Simulation summary

## Ba2MnO3 [P-3m1], under 16 GPa pressure
PBEsol+DMFT results
largest persistent d-electron local moment in the paramagnet: 4.847 μB
instantaneous d-shell moment (maximum over sites): 4.862 μB

## Ti3Se2Te4 [P-3m1], at the lattice parameters of Zr3Se2Te4
PBEsol+DMFT results
largest persistent d-electron local moment in the paramagnet: 0.197 μB
instantaneous d-shell moment (maximum over sites): 1.506 μB
quasiparticle mass renormalisation: 1.174

## Ta4CrC4 [I4/m]
PBEsol+DMFT results
largest persistent d-electron local moment in the paramagnet: 0.618 μB
instantaneous d-shell moment (maximum over sites): 2.088 μB
quasiparticle mass renormalisation: 1.396

## IrNi3Cu3 [I4mm]
PBEsol+DMFT results
largest persistent d-electron local moment in the paramagnet: 0.330 μB
instantaneous d-shell moment (maximum over sites): 1.031 μB
quasiparticle mass renormalisation: 1.924

## RuGa2 [Fddd], -0.5% isotropic strain within the (001) plane
PBEsol+DMFT results
largest persistent d-electron local moment in the paramagnet: 0.016 μB
instantaneous d-shell moment (maximum over sites): 1.458 μB

## MnNi14Sn [P4/mmm]
PBEsol+DMFT results
largest persistent d-electron local moment in the paramagnet: 3.663 μB
instantaneous d-shell moment (maximum over sites): 3.807 μB

## SnV2S5Te [P3m1]
PBEsol+DMFT results
largest persistent d-electron local moment in the paramagnet: 0.648 μB
instantaneous d-shell moment (maximum over sites): 1.911 μB
quasiparticle mass renormalisation: 1.622

## RhPd4Zn5 [P4/mmm]
PBEsol+DMFT results
largest persistent d-electron local moment in the paramagnet: 0.028 μB
instantaneous d-shell moment (maximum over sites): 0.989 μB
quasiparticle mass renormalisation: 1.017

## Ba3NiNb2O9 [P-3m1], -2.25% uniaxial strain along [11-20], other dimensions held
PBEsol+DMFT results
largest persistent d-electron local moment in the paramagnet: 1.858 μB
instantaneous d-shell moment (maximum over sites): 1.903 μB

## MnNi2Ga [P4/mmm]
PBEsol+DMFT results
largest persistent d-electron local moment in the paramagnet: 3.384 μB
instantaneous d-shell moment (maximum over sites): 3.560 μB

## NbIr2Fe [Cmcm]
PBEsol+DMFT results
largest persistent d-electron local moment in the paramagnet: 0.628 μB
instantaneous d-shell moment (maximum over sites): 1.899 μB
quasiparticle mass renormalisation: 1.483

## Zr2CrWTa4C8 [P-1], -1.5% biaxial strain in the (001) plane
PBEsol+DMFT results
largest persistent d-electron local moment in the paramagnet: 1.387 μB
instantaneous d-shell moment (maximum over sites): 2.309 μB
quasiparticle mass renormalisation: 1.958

## Mn2Co4SiGe [P4/mmm]
PBEsol+DMFT results
largest persistent d-electron local moment in the paramagnet: 3.373 μB
instantaneous d-shell moment (maximum over sites): 3.556 μB

## Ti2NbWC3 [Cm]
PBEsol+DMFT results
largest persistent d-electron local moment in the paramagnet: 0.051 μB
instantaneous d-shell moment (maximum over sites): 1.677 μB
quasiparticle mass renormalisation: 1.055

## IrCo8 [I4/mmm]
PBEsol+DMFT results
largest persistent d-electron local moment in the paramagnet: 0.595 μB
instantaneous d-shell moment (maximum over sites): 1.584 μB
quasiparticle mass renormalisation: 1.919

## Co4NiCu3 [R-3m], +0.5% isotropic strain within the (10-10) plane
PBEsol+DMFT results
largest persistent d-electron local moment in the paramagnet: 0.959 μB
instantaneous d-shell moment (maximum over sites): 1.637 μB
quasiparticle mass renormalisation: 2.440

## Mo2WSi3C6 [P3m1]
PBEsol+DMFT results
largest persistent d-electron local moment in the paramagnet: 0.203 μB
instantaneous d-shell moment (maximum over sites): 1.750 μB
quasiparticle mass renormalisation: 1.092

## La2FeRu2Ni [C2/m]
PBEsol+DMFT results
largest persistent d-electron local moment in the paramagnet: 2.338 μB
instantaneous d-shell moment (maximum over sites): 2.655 μB

## Ta4Co3Ir3Al6 [C2]
PBEsol+DMFT results
largest persistent d-electron local moment in the paramagnet: 0.553 μB
instantaneous d-shell moment (maximum over sites): 1.538 μB
quasiparticle mass renormalisation: 1.382

## MnIr4Ge6 [I-42m], at the lattice parameters of MnCo4Ge6
PBEsol+DMFT results
largest persistent d-electron local moment in the paramagnet: 3.929 μB
instantaneous d-shell moment (maximum over sites): 4.020 μB

## SnMo2Se2Te4 [P3m1]
PBEsol+DMFT results
largest persistent d-electron local moment in the paramagnet: 0.052 μB
instantaneous d-shell moment (maximum over sites): 1.825 μB
quasiparticle mass renormalisation: 1.040

## MnNiV2O7 [C2], -1.5% axial strain in the [001] direction
PBEsol+DMFT results
remark: not the ground state
largest persistent d-electron local moment in the paramagnet: 4.773 μB
instantaneous d-shell moment (maximum over sites): 4.797 μB

## HfV2C2 [R-3m]
PBEsol+DMFT results
largest persistent d-electron local moment in the paramagnet: 0.115 μB
instantaneous d-shell moment (maximum over sites): 1.754 μB
quasiparticle mass renormalisation: 1.196

## KCrF2Cl2 [P4/mmm], at the lattice parameters of KTiF2Cl2
PBEsol+DMFT results
largest persistent d-electron local moment in the paramagnet: 2.985 μB
instantaneous d-shell moment (maximum over sites): 3.088 μB

## TiPt [R-3m]
PBEsol+DMFT results
largest persistent d-electron local moment in the paramagnet: 0.244 μB
instantaneous d-shell moment (maximum over sites): 1.618 μB
quasiparticle mass renormalisation: 1.189

## Cr3Fe3Ga2 [Pmmm]
PBEsol+DMFT results
largest persistent d-electron local moment in the paramagnet: 2.067 μB
instantaneous d-shell moment (maximum over sites): 2.448 μB

## Rh3IrAl4 [P4/mmm]
PBEsol+DMFT results
largest persistent d-electron local moment in the paramagnet: 0.049 μB
instantaneous d-shell moment (maximum over sites): 1.120 μB
quasiparticle mass renormalisation: 1.064

## CsRbCu2F6 [I422], under 6 GPa pressure
PBEsol+DMFT results
largest persistent d-electron local moment in the paramagnet: 0.957 μB
instantaneous d-shell moment (maximum over sites): 0.981 μB

## Cs2LaRuO6 [Fm-3m]
PBEsol+DMFT results
largest persistent d-electron local moment in the paramagnet: 0.511 μB
instantaneous d-shell moment (maximum over sites): 1.762 μB
quasiparticle mass renormalisation: 1.262

## Co3Al2 [P4/mmm]
PBEsol+DMFT results
largest persistent d-electron local moment in the paramagnet: 1.524 μB
instantaneous d-shell moment (maximum over sites): 1.843 μB
quasiparticle mass renormalisation: 2.779

## Pd3Sn [Fm-3m], at the lattice parameters of Cu3Sn
PBEsol+DMFT results
largest persistent d-electron local moment in the paramagnet: 0.019 μB
instantaneous d-shell moment (maximum over sites): 0.667 μB
quasiparticle mass renormalisation: 1.024

## Ca2Co3P [R-3m]
PBEsol+DMFT results
largest persistent d-electron local moment in the paramagnet: 0.332 μB
instantaneous d-shell moment (maximum over sites): 1.365 μB
quasiparticle mass renormalisation: 1.673